{"formula": "Se adsorbed on free-standing single-layer GaSe", "xc": "HSE", "remark": "the same atoms are lower as another defect; not checked against measurements", "formation energy in the neutral charge state (μ_Se from bulk Se) [eV]": 1.51, "zero-charge formation energy in Ga-rich growth conditions [eV]": 2.93, "zero-charge formation energy in Se-rich growth conditions [eV]": 1.51}
{"formula": "the reaction NH3* + F* → NH2* + HF* on Rh(211)", "xc": "optB88-vdW//rev-vdW-DF2", "remark": "the same calculation in rev-vdW-DF2 missed its lab check; a lower minimum lies just before the saddle", "reaction barrier referenced to the separately adsorbed reactants [eV]": 0.74}
{"formula": "cubic boron monoarsenide", "sg": "F-43m", "case": "C replacing As (C_As), charge state -1, free-carrier scattering neglected, defect concentration 1 × 10²⁰ cm⁻³", "xc": "PBEsol (partly with r2SCAN force constants) + T-matrix and Boltzmann transport", "remark": "the same calculation in r2SCAN missed its lab check on dopants that give free carriers; from a small supercell, whose images affect the defect strongly", "LTC at 300 K with the defect modelled solely by its mass difference ΔM [W/mK]": 223, "κ_lat at 300 K with the defect modeled as a pure force-constant perturbation [W/mK]": 346}
{"formula": "cubic molybdenum", "sg": "Im-3m", "case": "Sc at a substitutional site (Sc_Mo)", "xc": "RPBE + defect scattering theory", "specific residual resistivity (dilute limit) [μΩ cm per at.%]": 1.71}
{"formula": "GaN (wurtzite), Sc content 33.3% of cation sites", "case": "(0001) film, +1% biaxial strain, Ga32Sc16N48 SQS cell, homogeneous polarization switching via the h-BN-like structure", "xc": "r2SCAN+rVV10", "remark": "not checked against measurements", "polarization switching barrier [meV per formula unit]": 265.6, "relative energy of the reversed state (initial state = 0, dopants not redistributed) [meV per formula unit]": 0.7}
{"formula": "polar orthorhombic (Pca21) ZrO2 with Ce on 12.5% of the cation sites", "case": "(001) film, 0% biaxial strain, one Zr28Ce4O64 SQS", "xc": "GGA-PBEsol", "remark": "not checked against measurements", "calculated energy band gap (counting any defect levels) [eV]": 2.02}
{"formula": "gas-phase ion-pair formation e⁻ + PH2(SiMe3) → PH2⁻ + SiMe3⁺ + e⁻", "xc": "CCSD(T)//ωB97X-D3(BJ)", "remark": "not checked against measurements", "thermochemical threshold at 0 K [eV]": 8.25}
{"formula": "W(110) (clean surface)", "case": "bis(tert-butylimido)bis(dimethylamido)molybdenum adsorbed on a full inhibitor layer of (dimethylamino)trimethylsilane (bound by SiMe3(NMe2) → SiC5H14N* + ½ H2; 2.0 per nm²), surface cell area 1.48 nm², p = 10 Pa", "xc": "transition-state theory on r2SCAN+rVV10", "remark": "not checked against measurements; with estimated vibrations", "log10 θeq of the intact molecule at 250 °C, neglecting reactions": -10.0}